Calculations on Ba2O5Sc2 (space group C2/c) with r²SCAN yield a K/G of 2.40, a longitudinal sound velocity of 4.69 km/s, a transverse sound velocity of 2.43 km/s, a mean sound speed of 2.72 km/s, a Debye temperature (Θ_D) of 311 K and a minimal lattice thermal conductivity (k_min) of 0.78 W/m-K. With HSE06, we obtain for C12H7BrN2O2S (space group P-1) a computed bandgap energy of 3.30 eV.